First-principles data

HSE06 gives monoclinic GaAl3In2As4P2 (space group Cm) a mixing enthalpy with respect to P3m1 InAl2As2P and P3m1 InGa2As2P of -2.638 meV per atom.